Computed values

Li3Mg2 in C2/m, (010) surface, 9.6 Å film | PBEsol+D3(BJ) (remark: doubtful: it includes the strain energy of another functional's geometry) | specific surface energy: 0.8 J/m^2